Within DFT (r2SCAN), orthorhombic BaP₁₀ (barium phosphide) [Cmc2₁] is found to have a shear modulus μ of 21.0 GPa, a Young's modulus (Y) of 51.0 GPa, a transverse contraction ratio of 0.22, a mass density of 2.94 g/cm³, a K of 25.9 GPa and a universal anisotropy factor A_U of 2.4.
tetragonal Fe₂WAl intermetallic [P4/mmm] was studied in DFT (r2SCAN), where its Fe 3d projected DOS at the Fermi level (states/eV per Fe atom) equals 0.53, its W 5d projected DOS at the Fermi level (states/eV per W atom) equals 0.46 and its Al 3p projected DOS at the Fermi level (states/eV per Al atom) equals 0.15.